Computed values

formula & symmetry & case & method & result \\
\hline
δ-platinum dibismuthide & - & - & r2SCAN+rVV10 & nearest neighbours (Pt–Bi) 2.75 Å \\
Li₂Sc₂IrPdSn₂ & No. 115 & - & DFT (r2SCAN) & absorption of a small sphere in water (400 to 700 nm) 7.9 μm²/μm³; absorption of a small sphere in water (700 to 1350 nm) 6.4 μm²/μm³ \\
ScZr₂Fe₄Ge₄ & No. 71 & - & DFT (r2SCAN) & electrons per atom (filled shells, Ge 4s) 1.4; band centre from the Fermi level (filled shells, Ge 4s) -9.49 eV; electrons per atom (filled shells, Ge 4p) 3.2; band centre from the Fermi level (filled shells, Ge 4p) -3.51 eV \\
KHIF & No. 8 & - & r2SCAN+SOC & valence spin splitting 0.00 meV; valence spin splitting coefficient α 0.08 eV Å; conduction spin splitting 0.00 meV; conduction spin splitting coefficient α 0.08 eV Å \\
Mn3(P2O7)2 & P1 & - & r2SCAN+U & mean Bader basin volume (Mn) 9.9 Å³; mean Bader basin volume (P) 2.8 Å³; mean Bader basin volume (O) 15.6 Å³ \\
GdIrGe₂ & No. 71 & 193Ir Mössbauer spectrum & DFT (r2SCAN) & isomer shift against Ir metal (Ir) 0.17 mm/s \\
C₂₂H₂₄N₂O₈ & No. 2 & - & r2SCAN+rVV10 & mean Bader basin volume (C) 8.7 Å³; mean Bader basin volume (H) 5.4 Å³; mean Bader basin volume (O) 17.5 Å³; mean Bader basin volume (N) 14.7 Å³ \\
Sc₂Ir₅P₂ & No. 123 & - & DFT (r2SCAN) & colour CIELAB (L*) 80; colour CIELAB (a*) 0.00; colour CIELAB (b*) 3; colour CIELAB (C*) 3 \\
Sc5Mg2Co2Pd & P4/mbm & - & DFT (r2SCAN) & states at the Fermi level per eV per atom of its element (Sc 3d) 0.77; states at the Fermi level per eV per atom of its element (Co 3d) 0.41; states at the Fermi level per eV per atom of its element (Pd 4d) 0.12 \\
Sr₂NiSbN & No. 123 & - & DFT (r2SCAN) & width of hyperbolic range 2.23 eV; mean interband ε2 from 800 to 2500 nm 3.7 \\
Li₃NbS₄ & No. 217 & - & DFT (r2SCAN) & electron effective mass 1.70 electron masses \\
Ca₂SnSe₄ & No. 62 & - & r2SCAN+rVV10 & mean Bader basin volume (Ca) 14.2 Å³; mean Bader basin volume (Sn) 21.3 Å³; mean Bader basin volume (Se) 40.0 Å³ \\
Tl₂HgGeTe₄ & No. 121 & - & r2SCAN+rVV10 & bulk modulus 28 GPa \\
CsLiInBr₃ & No. 11 & - & r2SCAN+rVV10 & mean Bader charge (Cs) 0.84 e; mean Bader charge (Li) 0.90 e; mean Bader charge (In) 0.70 e; mean Bader charge (Br) -0.81 e \\
CrPaS₄ & No. 15 & - & DFT (r2SCAN) & hole mass (normal to the ab plane) 1.9 m_e; hole mass (along b) 2.3 m_e; hole mass (along a) 2.6 m_e \\
Y₅RhGa₂ & No. 55 & - & DFT (r2SCAN) & absorption of a small sphere in water (400 to 700 nm) 20 μm²/μm³; absorption of a small sphere in water (700 to 1350 nm) 5.8 μm²/μm³ \\